Computed values

Compound	Space group	Functional	Result
In₂SSe	Cm	PBE+D3(BJ)	average distance from S to its 3 nearest neighbors 2.546 Å
GaAlSeS₂	Cm	DFT-PBEsol	average distance from S to its 3 nearest neighbors 2.397 Å; average distance from Se to its 3 nearest neighbors 2.444 Å
Ge₄SOSeTe	Pm	rVV10	average distance from S to its 3 nearest neighbors 2.488 Å; average distance from O to its 3 nearest neighbors 2.076 Å
Sb₃GaS₄Te₂	Cm	r²SCAN+D3(BJ)	average distance from S to its 3 nearest neighbors 2.652 Å